Ti2NbS6 (C2/m) / r2SCAN+rVV10 / volume: 19.9 Å³ per atom